Calculated properties

1. Ba4N2HBr (No. 166), +1.5% (0001) biaxial strain: DFT (PBEsol) (remark: without LO-TO splitting) highest-frequency Γ mode without LO–TO splitting 700 cm⁻¹
2. ordered Ga0.4Al0.6P (No. 119): PET-OMat-S+D3(BJ) (machine-learned potential) (remark: without LO-TO splitting) highest-frequency Γ mode without LO–TO splitting 477 cm⁻¹
3. Cd4ZnS4Se (R3m): DFT (PBEsol) (remark: without LO-TO splitting) highest-frequency Γ mode without LO–TO splitting 318 cm⁻¹
4. Pd3Si2 (No. 166), +2.4% (0001) biaxial strain: MACE-MPA-0 (machine-learned potential) (remark: without LO-TO splitting) highest-frequency Γ mode without LO–TO splitting 312 cm⁻¹
5. Co2Si (No. 225): DFT (PBEsol) (remark: without LO-TO splitting) highest-frequency Γ mode without LO–TO splitting 436 cm⁻¹
6. Bi2BaTe4 (No. 166): r2SCAN+rVV10 (remark: without LO-TO splitting) highest-frequency Γ mode without LO–TO splitting 142 cm⁻¹
7. Sc2PBi (No. 194), ε_biax = +1.5% in the (11-20) plane, all other strains zero: hybrid DFT (HSE06) (remark: without LO-TO splitting) highest-frequency Γ mode without LO–TO splitting 283 cm⁻¹
8. WTa5 (No. 123): DFT (r2SCAN) (remark: without LO-TO splitting) highest-frequency Γ mode without LO–TO splitting 178 cm⁻¹